Calculated properties

compound	space group	method	average imaginary part of the interband relative permittivity (800–2500 nm)
TiTa2Al2	P4/mbm	r2SCAN	25
ZrBi	P4/nmm	r2SCAN+rVV10	18
MgZrRh	Pnma	r2SCAN	32
Zr3Fe2Co	Cmmm	r2SCAN	18
TiNbSi	Pnma	r2SCAN	42
BaZnGa2Ge	Imm2	r2SCAN	28
BaSr3Zn	Pm-3m	r2SCAN	27
Ti3MoC4	R-3m	r2SCAN	36
YGa	Cmcm	r2SCAN	22
TaRhIrGa	I-4m2	r2SCAN	28
GdNiSn	Pnma	r2SCAN	22
Ta3VFe2	P4/mmm	r2SCAN	49
Sr3Ag2Au9	Immm	r2SCAN	40
Sr4GaP4	P42/nmc	r2SCAN+rVV10	4.7
HfTa2Pd9	I4/mmm	r2SCAN	14
WNi6Ir	Fmmm	r2SCAN	83
La3Ni2Ga7	R-3m	r2SCAN	35
ZrMnNiAl5	I4mm	r2SCAN	31
SrAgGaSn2	I-4m2	r2SCAN	30
Nb3Cr8Al	R3m	r2SCAN	45
Ag12GaSn3	P4/mmm	r2SCAN	29
La3Al4Sn2	P-62m	r2SCAN	41
La4GeAs2Se	P2/m	r2SCAN+rVV10	14
Ti5TaC3	C2/m	r2SCAN	21